Crystal, Case, Method, Shortest bond length Ir-Ir [Å], Longest bond length Ir-Ir [Å], Shortest bond length Ir-C (to the adsorbate) [Å], Longest bond length Ir-C (to the adsorbate) [Å]
clean (111) surface of iridium, "surface Ir atom (bonded to 9 Ir, and to 2 C of the adsorbate; 0.2 Å above the adsorbate-free surface's top heavy atom) beside intact adsorbed Ir(acac)3, 0.63 nm⁻² coverage", r2SCAN+rVV10, 2.67, 2.84, 2.16, 2.19